First-principles data

At the DFT (r2SCAN) level, YBaGe₂ [Pmmn] shows a mass density of 5.55 g cm⁻³, an E_compound − E_competing phases of 65 meV per atom, an atomisation energy per atom of 4.26 eV per atom and a N(EF) of 0.41 per eV per atom.

According to DFT-PBEsol, the (411) surface of Nb2V10Au3Hg [Pmmm] has a work function Φ of 4.29 eV.

According to DFT (r2SCAN), PbW₃ [Pmmn] has a V/N of 19.7 Å³ per atom.

According to DFT (r2SCAN), AlMn₃Y₂ [R3̄m] has a compression modulus of 64 GPa.

According to r²SCAN+rVV10, Cu₂Bi₂Se₅ [P3̄m1] has a V/N of 25.4 Å³ per atom.

According to r²SCAN+U, VMg₃O₄ [P4/mmm] has a calculated bandgap of 1.84 eV.

According to DFT (r2SCAN), ZrBa₃O₅ [C2] has a mass density of 5.95 g cm⁻³, an E_compound − E_competing phases of 7 meV per atom and an atomisation energy per atom of 6.12 eV per atom.

According to hybrid DFT (HSE06), Fe2TcO5 [P-3c1] has a net spin moment of 0.00 μB/atom.

According to DFT (r2SCAN), SnBa₂O₃ [P2₁/c] has a mass density of 5.77 g cm⁻³, an E_compound − E_competing phases of 65 meV per atom and an atomisation energy per atom of 5.03 eV per atom.

At the r²SCAN+rVV10 level, La2GeTe4 [Cc] shows an enthalpy of formation of -1.36 eV per atom.

At the DFT (r2SCAN) level, Nb₄RuBa₃LiO₁₅ [Cm] shows an enthalpy of formation of -2.84 eV per atom.

At the DFT (r2SCAN) level, the Mn₄Nb₃ZrSi₄(112) surface [Pm] shows an E_surf of 2.22 J m⁻².

According to hybrid DFT (HSE06), ZnGeN₂H₆S₆ [I2₁2₁2₁] has a net spin moment of 0.00 μB/atom.

At the hybrid DFT (HSE06) level, VNaSe₂ [R3̄m] shows a calculated bandgap of 0.82 eV.

At the DFT (r2SCAN) level, Be₁₅Cu₂Nb₂ [R3̄m] shows an enthalpy of formation of -0.21 eV per atom.

According to DFT (r2SCAN), K2RuTaO6 [Fm-3m] has a mass density of 6.21 g cm⁻³ and an atomisation energy per atom of 5.46 eV per atom.